- MgY3O [Pm-3m]: PBEsol volumetric mass density 4.672 g/cm³, mean NN distance 2.587 Å, lattice parameter a 4.779 Å, mean Y-site bond distance (CN = 2) 2.389 Å
- Be2Mg2STe3 [P-4m2]: r2SCAN volumetric mass density 3.951 g/cm³, mean NN distance 2.501 Å, lattice parameter a 4.084 Å, unit-cell parameter c 12.13 Å, mean Mg-site bond distance (CN = 4) 2.736 Å
- RbKAuP [P2_1/m]: r2SCAN volumetric mass density 4.932 g/cm³, mean NN distance 2.892 Å, lattice parameter a 6.159 Å, lattice parameter b 6.302 Å, unit-cell parameter c 6.389 Å, angle between the a and c axes of the conventional cell 106.8 deg
- Sn4GeS5 [I4]: HSE06 volumetric mass density 4.861 g/cm³, mean NN distance 2.656 Å, lattice parameter a 9.129 Å, unit-cell parameter c 5.802 Å, mean S-site bond distance (CN = 6) 2.901 Å
- Zr3In3Al2 [P-62m]: r2SCAN volumetric mass density 6.652 g/cm³, mean NN distance 2.899 Å, lattice parameter a 7.627 Å, unit-cell parameter c 3.330 Å, mean Zr-site bond distance (CN = 12) 3.090 Å
- CsRbH2Br4 [I422]: r2SCAN volumetric mass density 3.391 g/cm³, mean NN distance 2.194 Å, lattice parameter a 7.657 Å, unit-cell parameter c 9.020 Å, average distance from the Br site to its first coordination shell 1.704 Å
- Ti3NiPd2Ge3 [Amm2]: r2SCAN volumetric mass density 7.825 g/cm³, mean NN distance 2.481 Å, lattice parameter a 3.726 Å, lattice parameter b 11.31 Å, unit-cell parameter c 6.376 Å, average distance d_avg from Pd to the 4 nearest atoms 2.514 Å
- K2HfWO6 [Fm-3m]: r2SCAN volumetric mass density 6.904 g/cm³, mean NN distance 2.128 Å, lattice parameter a 8.022 Å, mean Hf-site bond distance (CN = 6) 2.079 Å
- LiMoOsAl [F-43m], +1.2% (001) biaxial strain: r2SCAN volumetric mass density 9.546 g/cm³, mean NN distance 2.625 Å, shortest Li nearest-neighbour distance 2.625 Å, distance from Li to its farthest first-shell neighbor 2.625 Å, ε_⊥ (normal to the (001) plane) -1.249 %
- Cu5In [C2/m]: PBEsol volumetric mass density 9.299 g/cm³, mean NN distance 2.564 Å, lattice parameter a 4.524 Å, lattice parameter b 8.015 Å, unit-cell parameter c 4.485 Å, angle between the a and c axes of the conventional cell 108.2 deg
- Ti2Nb3N5 [P-6m2]: PBEsol volumetric mass density 7.220 g/cm³, mean NN distance 2.174 Å, lattice parameter a 2.913 Å, unit-cell parameter c 13.91 Å, mean Ti-site bond distance (CN = 6) 2.157 Å
- ZrSiO4 [F-43m]: HSE06 volumetric mass density 2.187 g/cm³, mean NN distance 1.674 Å, lattice parameter a 8.226 Å, mean Zr-site bond distance (CN = 4) 1.942 Å [measured: ZrSiO4 (zircon, I41/amd): density 4.7 g/cm³ (mineral)]
- MgHgIrCu3 [R3m]: r2SCAN volumetric mass density 11.38 g/cm³, mean NN distance 2.595 Å, average distance d_avg from Mg to the 16 nearest atoms 2.972 Å, average distance d_avg from Hg to the 16 nearest atoms 2.973 Å
- GaAl3N2P2 [Cmm2]: r2SCAN volumetric mass density 3.336 g/cm³, mean NN distance 2.061 Å, lattice parameter a 6.956 Å, lattice parameter b 7.021 Å, unit-cell parameter c 4.905 Å, mean P-site bond distance (CN = 5) 2.512 Å
- Ga4N2PAs [Pm]: r2SCAN volumetric mass density 5.311 g/cm³, mean NN distance 2.078 Å, lattice parameter a 5.914 Å, lattice parameter b 3.542 Å, unit-cell parameter c 6.160 Å, angle between the a and c axes of the conventional cell 90.01 deg
- AgSn2 [R-3m]: PBEsol volumetric mass density 7.707 g/cm³, mean NN distance 2.873 Å, lattice parameter a 4.762 Å, unit-cell parameter c 11.36 Å, mean Ag-site bond distance (CN = 8) 2.891 Å